Compound  Space group  System  Theory  Remark  Result
gaseous RhCl(CO)  -  name: carbonylchlororhodium  PBE0-D3(BJ)//ωB97X-D3(BJ)  the singlet is spin-contaminated, so the true gap may differ much; a ground state's spin is unsure  electronic energy of the singlet relative to the triplet 0.17 eV
Au4Ca5  P2_1/c, No. 14  geometry optimized at the r²SCAN level, axis convention c < a < b  PBEsol + Boltzmann transport with a constant mean free path  the same calculation in r2SCAN missed its lab check  ordinary weak-field Hall coefficient at 295 K (negative if electron-like) (averaged over directions) -3.35 ×10⁻¹⁰ m³/C
perovskite SrTiO3 with 1 Zr for Ti in 4 formula units  -  (111) film at 0% biaxial strain, space group P1, pseudocubic axes a ≤ b ≤ c  LDA  the same calculation in PBEsol on the r2SCAN+rVV10 structure missed its lab check; for one orientation of the dopants  optical permittivity along a 5.71; optical permittivity along b 5.71; optical permittivity along c 5.58
asymmetric 52.2° grain boundary (5 -11 3)/(-5 -9 7) (Σ31) in bcc W  -  -  PBEsol + Landauer transport  the same calculation in r2SCAN missed its lab check  specific resistance 1.34 fΩ m²; mean electron reflection probability (incident from the (5 -11 3) grain) 55.5 %; mean electron reflection probability (incident from the (-5 -9 7) grain) 54.9 %; Landauer conductance per area 0.4135 ×10¹⁵ S/m²
α-Al2O3  R-3c  interstitial Ir, net spin 0 μB at charge +1 and 1 μB at charge 0  HISS  one charge is never the lowest (negative U); such values missed their lab check  vertical emission energy if radiative (electron capture at charge +1) 0.95 eV; vertical photoionization energy (electron release from charge 0) 5.44 eV; vertical emission energy if radiative (hole capture at charge 0) 4.00 eV; vertical photoionization energy (hole release from charge +1) 8.49 eV
an O vacancy near the interface of amorphous Al2O3 on bixbyite In2O3(001)  -  5.1 Å into the amorphous Al2O3 from interface 2, total charge +1, reaction: H in the O vacancy → the vacancy + H on a nearby anion  HISS + transition-state theory with a kT/h prefactor  one path at one site in one model; not checked against measurements  log10 of the zero-point-corrected forward rate per second (at 125 °C) -21.7; log10 of the zero-point-corrected forward rate per second (at 400 °C) -7.3
Pt3I8  P41212  -  rev-vdW-DF2  not checked against measurements  harmonic enthalpy of formation at 298 K (from solid Pt and I2 gas at 1 bar) -0.399 eV/atom
amorphous HfO2 with 6.7 OH per 100 Å² of surface  -  reaction MoO2Cl2 → MoO2Cl* + Cl* at a full inhibitor layer of ethanol (bound by EtOH + OH* → C2H5O* + H2O; 5.9 per nm²), 1.19 nm² periodic slab, gas held at 10 Pa  transition-state theory on HSE06-D3(BJ)//r2SCAN+rVV10  not checked against measurements; one patch of a glass that a learned potential made; the product can fall back, so it assumes a further step that takes 1 s; with estimated vibrations  log10 of the net rate per site in s⁻¹, ignoring competing reactions (250 °C) -16.9; log10 of the net rate per site in s⁻¹, ignoring competing reactions (400 °C) -16.2; log10 of the net rate per site in s⁻¹, ignoring competing reactions (550 °C) -15.8
amorphous In-Ga-Zn-O (In:Ga:Zn = 1:3:6)  -  In atom (neighbours O at 2.10, 2.13, 2.17, 2.18 and 2.20 Å; nearest metal Ga at 3.06 Å; 5.06 Å from the defect) at an O vacancy (charge +1; the missing O was bonded to 1 Ga and 2 Zn; nearest metals Zn at 1.8 Å, Ga at 1.8 Å, Ga at 2.8 Å, Zn at 2.9 Å and Zn at 3.4 Å)  HSE06 on r2SCAN geometries  a learned potential made the glass; it may ionize in a larger cell; this form is never the stable one in HSE06  net s spin on the atom (in its PAW sphere) 0.003 electrons; net p spin on the atom (in its PAW sphere) 0.001 electrons; net d spin on the atom (in its PAW sphere) 0.000 electrons
low-density a-InGaZnO4 (ρ = 4.75 g/cm³)  -  O atom (bonded to 1 In, 1 Ga and 1 Zn at 1.84 to 2.09 Å), pristine structure from quench run 7  LAK on r2SCAN geometries  such values missed their lab check; a learned potential made the glass  quadrupole coupling C_Q of ¹⁷O 4.59 MHz
gas-phase reaction AlH(CH3)Cl → Al(CH2)Cl + H2  -  -  PBE0-D3(BJ)  -  magnitude of the transition state's imaginary frequency 636 cm-1; C-H distance in the transition state (breaking bond) 1.83 Å; Al-H distance in the transition state (breaking bond) 1.81 Å; H-H distance in the transition state (forming bond) 0.896 Å
CF⁺ formation from gas-phase CF2 (e⁻ + CF2 → CF⁺ + F + 2e⁻)  -  -  B2GP-PLYP-D3(BJ)//ωB97X-D3(BJ)  this method's mean absolute error is over its lab check's limit  thermochemical threshold energy at 0 K 14.43 eV
otherwise clean Si(001)-2×1  -  band of the Si-Si stretch of SiH2 bonded to two Si (mixed with the motion of the slab's own bonds; the lower in wavenumber of 2 such; one mode per cell) at the reacting site before the step SiH2* → Si* + H2(g) (bridging the two atoms of one dimer (Si and Si)), 2.4 nm² cell  r2SCAN+rVV10  less sure, as it couples to atoms that were held  harmonic wavenumber 430 cm-1
Al5Y3O12 garnet  -  substitutional Hf on the Al site (HfAl), Wyckoff 16a site with 6 O neighbours, mean distance 1.92 Å, chemical potentials set to the elemental phases  HSE06  a hybrid suits this metal reservoir poorly; not checked against measurements  formation energy with Fermi level in mid gap -1.46 eV; most stable charge with Fermi level in mid gap 1 e; formation energy with Fermi level at valence band top (charge +1) -4.61 eV
NaPt3B  P6/mmm  r2SCAN structure  r2SCAN  -  product ρλ of resistivity and mean free path (constant mean free path, along a) 13.9 ×10⁻¹⁶ Ω m²; product ρλ of resistivity and mean free path (constant mean free path, along c) 12.4 ×10⁻¹⁶ Ω m²; product ρλ of resistivity and mean free path (constant mean free path, from the conductivity's mean over directions) 13.4 ×10⁻¹⁶ Ω m²
decomposition of surface-bound cyclopentadienyl into an adsorbed CCHCHCHCH ring and one hydrogen adatom on the silicon-terminated (10-12) face of TaSi2  -  -  r2SCAN+rVV10//rev-vdW-DF2  the same calculation in rev-vdW-DF2 missed its lab check  activation barrier from the adsorbed reactant 0.99 eV
w-GaN:Sc with Sc at 16.7% of cation sites  -  (0001) film, biaxial strain ε = +3%, one quasi-random cation arrangement in a Ga40Sc8N48 cell  r2SCAN+rVV10  not checked against measurements  static permittivity perpendicular to c (at fixed strain) 11.01; static permittivity along c (at fixed strain) 12.96
NiSi  Pnma  free-standing 1.17 nm thick (010) film, 7 atomic layers, with 3.5 O atoms/nm² adsorbed in an ordered layer on the top face, 300 K, current along [100]  r2SCAN  not checked against measurements  ballistic conductance per width 7.06 G₀/nm; ballistic conductance per cross-sectional area 0.469 ×10¹⁵ S/m²; ratio to the bulk's ballistic conductance per area 0.724; ratio to the bulk's conductivity (at the same constant relaxation time) 0.453; ratio to the clean film's ballistic conductance (along the same crystal direction) 0.785
Si-N bond breaking by H2O (H3PO4-assisted, aqueous, Si3N4 cluster model Si(NH2)2F-N(SiH3)2)  -  plus 3 explicit H2O, etchant conc. 1 M, proceeding associatively  ωB97M-V/SMD//B3LYP-D4  this method missed its lab check; ωB97M-V's Si-N barriers are far below those from measured etch rates  Gibbs energy barrier at 25 °C (largest rise from the reactants or any minimum reached first) 26.1 kJ/mol; log10 of the Eyring rate per bond in s⁻¹ (25 °C, 1 mol/L of etchant) 8.2; log10 of the second-order Eyring rate constant per bond in L mol⁻¹ s⁻¹ (25 °C, dilute limit) 8.2
cubic Y2O3  -  Ge interstitial (Ge_i), most stable configuration on the diffusion path  PBEsol  a rival form or path lies close; not checked against measurements  lowest principal value of the elastic dipole (positive if it expands the crystal) (charge 0) 9.7 eV; middle principal value of the elastic dipole (positive if it expands the crystal) (charge 0) 16.0 eV; highest principal value of the elastic dipole (positive if it expands the crystal) (charge 0) 23.1 eV
w-AlN:B with B at 4.17% of cation sites  -  no applied stress, one quasirandom Al46B2N48 supercell, lowest-energy route found for polarity inversion of 48 f.u., path unconstrained  PBEsol  not checked against measurements  switching barrier 84.5 meV per formula unit
gas-phase silyl group transfer between Zn(C2H5)2 and SiH2Cl2 producing Zn(SiHCl2)(C2H5) and C2H6  -  -  transition-state theory with Eckart tunneling on r2SCAN-D4//ωB97X-D3(BJ)  not checked against measurements  log10 of the rate constant in cm³ molecule⁻¹ s⁻¹ (100 °C, high-pressure limit) -32.4; log10 of the rate constant in cm³ molecule⁻¹ s⁻¹ (200 °C, high-pressure limit) -28.8; log10 of the rate constant in cm³ molecule⁻¹ s⁻¹ (300 °C, high-pressure limit) -26.4; log10 of the rate constant in cm³ molecule⁻¹ s⁻¹ (400 °C, high-pressure limit) -24.7
gaseous AsPhCl2⁺  -  doublet, cation of: dichloro(phenyl)arsine  ωB97X-D3(BJ)  -  As-C distance (center to ligand) 1.881 Å; As-Cl distance (center to ligand) 2.088 Å; C-As-Cl angle 110 degrees; Cl-As-Cl angle 108 degrees
amorphous Si40C44H60 (SiC:H, [H] = 42 at.%)  -  one NH3 molecule, min.-energy site, 1 cell, d(center–nearest atom) = 2.42 Å in pristine glass, min. contact d(H···H) = 1.77 Å  r2SCAN+rVV10  not checked against measurements; the glass is a bond-switching model  solution energy (from the free gas, negative if bound) -0.37 eV; zero-point correction to the solution energy 0.05 eV
dried amorphous SiO2, with strained, exposed Si and 1.4 free OH per nm²  -  surface Si atom (bonded to 3 O, and to F of the adsorbate; 1.3 Å below the adsorbate-free surface's top heavy atom; one of 2 alike) beside reacted ClF3 (split into ClFO (with O from the slab, with no bond to the surface) and 2 × F (on Si)), coverage 0.69 per nm²  r2SCAN ΔSCF on r2SCAN+rVV10 geometries  its lab check passed, but had no case like this; one small patch, and a learned potential made the glass; the surface is metastable, as it has a lower form; other products may be lower  core-level Si 2p3/2 binding energy (from the vacuum level of the adsorbate-free surface, calibrated to one measured line) 109.47 eV; core-level Si 2p3/2 binding-energy shift (relative to the substrate's own line) 0.66 eV; initial-state part of the Si 2p3/2 shift (relative to the substrate's own line) 0.42 eV; final-state (screening) part of the Si 2p3/2 shift (relative to the substrate's own line) 0.24 eV
amorphous In-Ga-Zn oxide (In:Ga:Zn = 2:3:1)  -  O atom (bonded to 3 Ga and 1 Zn; 2.66 Å from the defect) at interstitial H (charge -1; as H on metal; nearest metals Zn at 1.6 Å, Ga at 2.6 Å, Ga at 2.7 Å, Ga at 3.1 Å and Ga at 3.1 Å)  r2SCAN  not checked against measurements; a learned potential made the glass; usually not the lowest form at this charge; without the cell's charged background, about 0.2 eV higher per unit of positive charge; with the core hole its sign may differ  initial-state O 1s binding-energy shift (relative to its element's mean in the defect-free film) -0.13 eV; initial-state O 1s binding-energy shift (relative to the same atom without the defect) -0.51 eV
the gas-phase reaction Zr(MeCp)2Me(OMe) + H2O → Zr(MeCp)Me(OH)(OMe) + MeCpH  -  -  PBE0-D3(BJ)  -  magnitude of the transition state's imaginary frequency 954 cm-1; O-H distance in the transition state (breaking bond) 1.322 Å; Zr-C distance in the transition state (breaking bond) 3.773 Å; C-H distance in the transition state (forming bond) 1.313 Å; Zr-O distance in the transition state (forming bond) 2.129 Å
Al  Fm-3m  H-S pair (interstitial H and S off-centre on a vacant Al site), 108-site supercell, 4.40 Å apart, sharing 1 host neighbour, H beside 4 Al, S beside 4 Al  PBEsol on rescaled r2SCAN geometries  not checked against measurements; takes r2SCAN's k-mesh correction, which is too large for this functional; may include binding to the vacancy beside S  binding energy (positive if they attract) 0.015 eV
a single Co adatom on Cu(100) under 1.5% of biaxial tension  -  -  transition-state theory on r2SCAN+rVV10  not checked against measurements; the prefactor is assumed, and may be tenfold off  rate per path of exchange with a surface atom (25 °C) 0.18 s⁻¹; rate per path of exchange with a surface atom (100 °C) 85 s⁻¹; rate per path of exchange with a surface atom (250 °C) 96000 s⁻¹; rate per path of exchange with a surface atom (400 °C) 4.7e+06 s⁻¹
gaseous GeHI  -  name: iodogermylene  r2SCAN-D4//ωB97X-D3(BJ)  not checked against measurements; probably a little low, as the bonds to iodine come out too short  vertical electron affinity 1.47 eV; anion vertical detachment energy 1.71 eV
reaction GaF(OH)(g) → Ga(OH)(g) + F(g)  -  -  CCSD(T)//ωB97X-D3(BJ)  not checked against measurements  bond dissociation energy at 0 K 3.19 eV
TaLiO3  R3c, No. 161  LiNbO3-type crystal, [2-1-10] shear loading on (0001), cell otherwise free to relax  r2SCAN  -  strain normal to the plane (at 1.4% shear strain) 0.0 %; strain normal to the plane (at 3.5% shear strain) 0.1 %; strain normal to the plane (at 7% shear strain) 0.3 %; strain normal to the plane (at 10.5% shear strain) 0.9 %; strain normal to the plane (at 12.2% shear strain) 1.2 %; strain normal to the plane (at 14% shear strain) 1.7 %